Computed values

formula	symmetry	system	theory	remark	result
Bi2O2S(1 0 0)	No. 58	3.8 Å thick film	r2SCAN+rVV10	-	electron affinity 3.14 eV
BaTi4O6	No. 123	neutral Ti vacancy (V_Ti) (5-fold site), supercell size: 33 atoms, reference: pure elements	r2SCAN+D3(BJ)-ATM	-	defect formation energy 3.93 eV
Cd2Zn3S2Te3	No. 8	Cd-site Ga (Ga_Cd) (next to 4 Te), 1 out of 6	DFT-r2SCAN	doubtful: the moment doesn't fit the electron count, so bands are partly filled on this k-mesh	total spin moment per cell 0.778 Bohr magnetons; maximum atom-resolved spin moment 0.174 Bohr magnetons
NbV2Ga2	-	(001) surface slab, t_film ≈ 10 Å, surface ∥ parent {110}_tet, W replacing the outermost V	DFT-PBEsol	-	average nearest-neighbor distance 2.584 Å; vertical distance between the top and bottom atoms 8.866 Å; first-neighbor distance from a substitutional site to the film's host atoms 2.586 Å
stannite CuZn2InS4(1 0 0)	No. 121	10.8 Å thick film	HISS	-	electron affinity 3.21 eV
Ba2MgSeO6(1 1 0)	No. 225	5.6 Å thick film	DFT-HSE06	-	computed Eg (direct) 2.982 eV
Zr4NiGa	No. 124	-	DFT-r2SCAN	-	density of states N(E) averaged over approximately EF ± 0.4 eV 1.161 states/eV per atom; C11 165.2 GPa; C12 109.1 GPa; C13 86.24 GPa; C33 153.2 GPa; C44 24.51 GPa
Ti2VPd8	C2/m	(100) surface, 13.1 Å film	DFT-PBEsol	-	electron work function 3.74 eV
ZrS	P4/nmm	-	rev-vdW-DF2	doubtful: it includes the strain energy of another functional's geometry	ΔEf -1.65 eV atom⁻¹
SrPdAgAs2	P4/nmm	-	PET-OMat-S (machine-learned potential)	-	bulk modulus B0 73 GPa
Bi3SbSe6	P21/m	(010) surface, 4.1 Å film	DFT-HSE06	-	computed Eg (direct) 2.204 eV
1T'-TaTe2	C2/m	La substituting for Ta (site 1 of 2), 1 in 9	DFT (LDA)	-	density of states N(E) averaged over approximately EF ± 0.4 eV 0.537 states/eV per atom
GaAl5GeBN8	No. 42	long dopant–dopant distance	BEEF-vdW	-	computed largest eigenvalue gap in the neighborhood of the Fermi level 1.781 eV; computed E_LUMO − E_HOMO 0.296 eV
InGeGaTe3	No. 156	-	DFT-r2SCAN	-	a-axis lattice constant 4.268 Å; c-axis length 10.40 Å
epsilon-Fe	-	substitutional Cr (Cr_Fe), 1 out of 36	DFT-r2SCAN	doubtful	density of states N(E) averaged over approximately EF ± 0.4 eV 1.026 states/eV per atom; spin polarisation near the Fermi level -67.45 %; maximum atom-resolved spin moment 2.836 Bohr magnetons
FeNi2(10-10)	No. 189	17.6 Å thick film	MS-PBEl	-	net magnetization 1.39 Bohr magnetons per atom
Sn5Ge8Si	No. 8	neutral Ge vacancy (V_Ge) (site 6 of 8), supercell size: 42 atoms, reference: pure elements	DFT-PBEsol	doubtful	defect formation energy 1.07 eV
Hf4Mn2Fe3Co3	No. 2	-	MACE-MPA-0 (machine-learned potential)	-	ΔEf -0.35 eV atom⁻¹
VMo2CrN4(11-20)	No. 156	4.2 Å thick film	DFT-HSE06	-	computed bandgap energy 0.00 eV
In5Ga3P4As4	No. 8	-	DFT-HSE06	-	volume 25.0 Å³ per atom
Mo4AlS8	I-4m2	-	DFT-r2SCAN	-	density of states N(E) averaged over approximately EF ± 0.4 eV 0.405 states/eV per atom; spin polarisation near the Fermi level -19.17 %; maximum atom-resolved spin moment 0.193 Bohr magnetons
Nb2W2CN3	No. 156	Nb-site Ti (Ti_Nb) (site 1 of 4), 25% Ti substitution	DFT-r2SCAN	-	a-axis lattice constant 2.910 Å; c-axis length 22.77 Å; average distance from the dopant site to its 6 nearest neighbors 2.208 Å; volumetric strain based on volume per atom -1.372 %
Ge3Te4	R-3m	-	rVV10	without LO-TO splitting	maximum zone-center phonon frequency (no LO-TO splitting) 181 1/cm
LiPdH	No. 123	neutral Li vacancy (V_Li), supercell size: 48 atoms, reference: pure elements	BEEF-vdW	doubtful: it includes the strain energy of another functional's geometry	defect formation energy 0.82 eV
SrZnBiSb	I4/mmm	-	SG4	-	computed bandgap energy 0.00 eV
KGeF2Cl	No. 11	-	optB88-vdW	-	computed bandgap energy 3.27 eV
cubic K2MnF6	-	-	RS-DDH	-	computed largest eigenvalue gap in the neighborhood of the Fermi level 8.369 eV; computed E_LUMO − E_HOMO 8.369 eV; maximum atom-resolved spin moment 2.704 Bohr magnetons
BSi2P	No. 122	B-site Ga (Ga_B), 1 out of 10	vdW-DF3-opt1	doubtful: it includes the strain energy of another functional's geometry	substitution energy 1.28 eV
Mg2Ta2Ir3	No. 166	Ir-site Ag (Ag_Ir) (11-fold site), 1 out of 12	DFT-HSE06	-	substitution energy 2.91 eV
Ba2Sr2HfTiS8	No. 38	-	M05	-	computed bandgap energy 1.93 eV
MgPtTe	F-43m	-	LAK	-	density of states N(E) averaged over approximately EF ± 0.4 eV 0.139 states/eV per atom
B2 PdCu	Pm-3m	-	BEEF-vdW	-	density of states N(E) averaged over approximately EF ± 0.4 eV 1.085 states/eV per atom